Compound, System, Theory, Shortest Ru-C distance (center to ligand) [Å], Longest Ru-C distance (center to ligand) [Å], Smallest C-Ru-C angle [degrees], Largest C-Ru-C angle [degrees], Smallest C-Ru-C2H4 angle [degrees], Largest C-Ru-C2H4 angle [degrees]
gaseous Ru(C2H4)(CO)3, name: tricarbonyl(ethylene)ruthenium, ωB97X-D3(BJ), 1.883, 2.215, 89, 124, 101, 158